When the reaction OH* + H* → O* + H2(g) (elimination from an adsorbed fragment; the group's H leaves with the other site's H) at two bonded surface atoms (In-OH and N-H) on InN (10-10) surface, otherwise clean (1.61 nm² slab cell) is calculated with transition-state theory on r2SCAN+rVV10 (remark: not checked against measurements; a spin crossing wasn't calculated; the surface rearranged as it relaxed), the log10(k/s⁻¹) from the start of the reaction path at 400 °C is -21.6, the log10(k/s⁻¹) from the start of the reaction path at 550 °C is -15.2 and the log10(k/s⁻¹) from the start of the reaction path at 700 °C is -10.7. When an O atom (bonded to 2 In and 1 Ga at 1.80 to 2.18 Å) in amorphous In-Ga-Zn oxide (In:Ga:Zn = 3:2:1) (defect-free, quenched sample 8) is calculated with r2SCAN with semicore states (remark: such values missed their lab check; a learned potential made the glass), the ¹⁷O quadrupole coupling constant (C_Q) is 5.29 MHz. When an O atom (bonded to 1 In and 4 Zn; 3.35 Å from the defect) at an O vacancy holding one H (charge -1; as H on metal; the missing O was bonded to 4 Zn; nearest metals Zn at 1.7 Å, Zn at 1.7 Å, Zn at 1.9 Å, Zn at 2.3 Å and Zn at 3.2 Å) in amorphous indium-zinc oxide (1:2 In:Zn) is calculated with LAK on r2SCAN geometries (remark: such values missed their lab check; a learned potential made the glass; it may ionize in a larger cell; metals trap two of the electrons, and in HSE06 such forms are almost never as stable as charge +1; the sign means little, as η is near 1), the ¹⁷O quadrupole coupling constant (C_Q) is -1.99 MHz. When an adsorbed Cu monomer on the p(2×2) buckled-dimer phase of clean Ge(100) (no chemical reaction with the support) is calculated with r2SCAN+rVV10 (remark: this method missed its lab check; an atom lies within the surface), the energy gain on adsorption of an isolated atom, E(slab) + E(free atom) − E(adatom/slab) is 3.45 eV. When the reaction Hf(CH3O)(MeCp)2(NH)* → Hf(MeCp)2(NH)* + CH3O* on Hf/N-terminated HfN(100) is calculated with harmonic transition-state theory on RPBE//rev-vdW-DF2 (remark: the barrier may be too low, as DFT didn't follow the whole path), the log₁₀ of the forward rate constant kf (s⁻¹) at 200 °C is 8.7, the log₁₀ of the forward rate constant kf (s⁻¹) at 300 °C is 9.4 and the log₁₀ of the forward rate constant kf (s⁻¹) at 400 °C is 9.9. When Al–As bond cleavage in AlCl2(H2O)-AsH2 (a cluster model of AlAs) by H3PO4 in aqueous solution (1 M etchant, 3 more waters treated explicitly, bond from the metal to the incoming group forms first) is calculated with ωB97M-V/C-PCM//B3LYP-D4 (remark: this method missed its lab check; the metal has fewer neighbors than in many solids, so may react far more easily than its film; the metal may hold too few waters; ωB97M-V's barriers on metals are below measured ones), the activation free energy at 25 °C (largest rise from the reactants or any earlier minimum) is 65.2 kJ/mol and the per-bond log10 TST rate (rate in s⁻¹) for 1 M etchant at T = 25 °C is 1.4. We ran r²SCAN on an O atom (bonded to 1 In and 2 Ga; 2.76 Å from the defect) at interstitial H (charge -1; as H on metal; nearest metals Ga at 1.5 Å, In at 2.7 Å, Ga at 2.8 Å, Ga at 3.5 Å and Ga at 3.6 Å) in amorphous indium-gallium oxide (1:2 In:Ga) (remark: such values missed their lab check; a learned potential made the glass; usually not the lowest form at this charge; includes a lasting rearrangement of the glass) and found that its ¹⁷O quadrupole coupling constant (C_Q) is 6.39 MHz and its quadrupolar asymmetry parameter ηQ is 0.44. When the aqueous conversion of [Ru(C2H3O2)(OH)3(H2O)2] (octahedral, triplet, ligand bound by 1 carboxyl O) to [Ru(C2H3O2)(OH)3(H2O)] (trigonal bipyramidal, singlet, ligand bound by 1 carboxyl O) (balanced by liquid water; ligand, in any protonation state: acetate) is calculated with r2SCAN-D4/SMD//B3LYP-D4 with no outer waters (remark: not checked against measurements), the change in standard Gibbs free energy at 25 °C is 5.6 kJ/mol. When Si on Mg's site in Mg3CdTe4 (space group P-43m) (an ordered alloy) is calculated with G₀W₀@r2SCAN + r2SCAN+rVV10 relaxation energies (remark: spin-orbit coupling matters here, and is left out; the host's gap may be too narrow; not converged with the cell's size; not checked against measurements), the charge-state transition level (2+/+) referenced to the VBM is 1.55 eV and the charge-state transition level (+/0) referenced to the VBM is 1.75 eV. We ran r2SCAN ΔSCF on titanium at the hafnium position paired with a nitrogen interstitial defect in m-HfO2 (charge -1, on the O site with 3 Hf at 2.04 to 2.14 Å, atom: O with 1 N at 1.46 Å, 1 Ti at 1.95 Å and 2 Hf at 2.17 to 2.72 Å, part of the defect) (remark: such values missed their lab check) and found that its O 1s XPS chemical shift vs. the mean of all oxygen sites in the defect-free crystal is 0.92 eV, its O 1s BE shift due to initial-state effects, relative to the pristine bulk value averaged over O sites is 1.16 eV and its final-state term of the O 1s CLS (referenced to the mean of all O sites in the defect-free bulk) is -0.24 eV. We ran RPBE on r2SCAN geometries on Na dissolved in W2C (space group P-31m) (Δμi ≤ 0 and vacancy E_f ≥ 0 as the only bounds on the rich limits, no limits from other compounds) (remark: the same calculation in r2SCAN missed its lab check) and found that its Q (V_W mechanism, equilibrium, W-rich, from the most stable site) is 4.49 eV and its Q (V_W mechanism, equilibrium, C-rich, from the most stable site) is 4.44 eV. We ran r²SCAN on fluorine at the oxygen position paired with hafnium at the aluminum position in theta-Al2O3 (lowest-energy structure taken separately for each charge) (remark: not checked against measurements) and found that its relaxation volume ΔV_rel of the 0 charge state is 13.2 Å3, its dE_f/dε for biaxial strain in the (001) plane, tension positive, q = 0 is -286 meV/% and its formation energy change per unit tensile strain under [100] uniaxial stress, defect charge 0 is -101 meV/%. When a 2-atom Nb cluster on bare CoSi2(111), ending in a Si-Co-Si trilayer (lowest flat-lying form) is calculated with r2SCAN+rVV10, the shortest Nb-Nb distance in the cluster is 2.49 Å, the shortest adsorbate–Co(surface) distance is 2.27 Å, the sum of the Bader charges of the cluster atoms is 1.43 e, the Hirshfeld-partitioned net spin moment on the supported cluster is 0.9 μB and the E_adh (vs. isolated cluster at its as-adsorbed geometry, positive if bound) is 10.06 eV. When the band of the symmetric Ga-O stretch of OH bonded to Ga (mixed with the Ga-O stretch of O bonded to Ga and Si; one mode per cell) at the reacting site before the step Ga-O-H* + HfCl4 → Ga-O-HfCl3* + HCl (earlier: GaMe3 binds at O-H and loses Me as CH4, then H2O replaces the grafted group's Me with OH, releasing CH4 (twice)) on Q³ α-cristobalite SiO2(101) surface (4.9 SiOH nm⁻²) (lateral cell size 1.6 nm²) is calculated with r2SCAN+rVV10 (remark: such values missed their lab check in r2SCAN+rVV10; less sure, as it couples to atoms that were held), the harmonic vibrational frequency is 593 cm-1. When interstitial H in amorphous In-Ga-Sn oxide (In:Ga:Sn = 4:1:1) (155-atom sample no. 1) is calculated with HSE06 + transition-state theory with r2SCAN prefactors (remark: a learned potential made the glass; the activation energy is too high, to judge by measurements on In-Ga-Zn oxides), the log10 of the diffusion pre-exponential factor D0 in cm²/s, charge state +1, 100 to 400 °C is -1.7. When monoclinic P21/c ZrO2 with 3.12% anion-site C doping and 3.12% of O sites vacant for charge compensation (Zr32C2O60 cell at its equilibrium lattice parameters) is calculated with r2SCAN+rVV10, the Zr effective coordination number is 6.5, the average bond distance of Zr to its bonded neighbors is 2.143 Å, the O effective coordination number is 3.4, the average bond distance of O to its bonded neighbors is 2.143 Å, the C effective coordination number is 3.9 and the average bond distance of C to its bonded neighbors is 2.156 Å. When one V atom on free-standing single-layer 1T-PtSe2 with one Pt atom removed is calculated with r2SCAN+rVV10 (remark: not checked against measurements; the top is a crossing of two electronic states; a trap on the path costs more to leave; from below, a trap on the path costs more to leave; assumes that the spin changes freely; leaving the opening costs more), the top-to-bottom penetration barrier (Eb) from the as-landed adsorbed state is 0.12 eV and the permeation barrier through the sheet from the lower side, relative to the adsorption site where the atom lands is 1.65 eV. When a surface Ga atom (bonded to 3 N, and to C of the adsorbate; 0.2 Å above the adsorbate-free surface's top heavy atom) beside reacted SiHMe3 (split into C2H7Si (on N) and CH3 (on Ga)) on bare GaN(10-10) (coverage 1.01 per nm²) is calculated with HSE06 ΔSCF on r2SCAN+rVV10 geometries (remark: its lab check passed, but had no case like this; other products may be lower), the Ga 2p3/2 core-level shift with respect to the substrate line is 0.32 eV. When the gas-phase protolysis SiCl3OH + H2O → SiCl2(OH)2 + HCl is calculated with CCSD(T)//ωB97X-D3(BJ), the ΔHr(T = 298 K) is -23.7 kJ/mol. We ran r²SCAN on an O atom (neighbours Ga at 1.90 Å (which has 3 O), Zn at 1.97 Å (4 O), Zn at 2.09 Å (5 O), Zn at 2.20 Å (4 O); 2.43 Å from the defect) at an O vacancy with one H 2.3 Å away (charge 0; as H on metal; the missing O was bonded to 1 Ga and 2 Zn; the metals nearest to the vacant site are Ga at 1.7 Å, Zn at 1.8 Å, Zn at 2.2 Å, Zn at 2.6 Å and Ga at 3.2 Å) in amorphous mixed oxide of indium, gallium and zinc in the atomic proportions 1:3:6 (remark: not checked against measurements; a learned potential made the glass; this form is never the stable one in HSE06) and found that its ¹⁷O isotropic hyperfine coupling constant is -5.5 MHz, its principal ¹⁷O HFCC (smallest in magnitude) is 1.5 MHz, its oxygen-17 principal hyperfine parameter A of intermediate magnitude is 2.0 MHz and its largest-magnitude principal value of the ¹⁷O hyperfine tensor is -19.9 MHz. We ran rev-vdW-DF2 on Mg_5/H:Si(100)-(2×1), each dimer atom singly H-capped (most stable configuration found, no reaction with the surface) (remark: the same calculation in r2SCAN+rVV10 missed its lab check; a larger cell may hold a lower, longer shape; rests on an intact structure that is metastable against reacting with the surface) and found that its energy per atom relative to the bulk metal is 0.96 eV, its average binding energy per atom of the supported cluster, free-atom reference (positive = bound) is 0.41 eV and its energy required to break up into separate 3- and 2-atom clusters on the surface is 0.19 eV. When the reaction Si-O + H2S → Si-SH + H-O of one molecule with one Si-O bond in FSG (SiOF) with 7 at.% F (modeled as Si36F8O68) (one representative site, d(Si–O) = 1.61 Å, ∠Si–O–Si = 168°, attacked Si bound to 4 O, leaving O to 2 Si) is calculated with rev-vdW-DF2 on r2SCAN+rVV10 geometries (remark: barely checked against measurements; the glass is a bond-switching model; probably about 0.2 eV too low, to judge by coupled cluster on molecules), the transition-state energy relative to the gas-phase molecule and pristine glass is 2.06 eV and the reaction barrier measured from the molecule's most stable state beside the bond is 1.81 eV. When a Sn monomer on Zr(0001) is calculated with GGA-PBEsol (remark: the same calculation in r2SCAN+rVV10 missed its lab check on metal adatoms), the Eb of the adatom relative to the free atom (negative = bound) is -4.414 eV. When cadmium at the aluminum position in GaAlSb2 (space group P-4m2) (ordered phase of the alloy) is calculated with DD-RSH-CAM, the Cd–Sb nearest-neighbour bond length for charge 0 is 2.76 Å, the magnitude of the Cd displacement from its lattice site for defect charge 0 is 0.01 Å, the Cd–Sb nearest-neighbour bond length for charge -1 is 2.77 Å and the magnitude of the Cd displacement from its lattice site for defect charge -1 is 0.01 Å.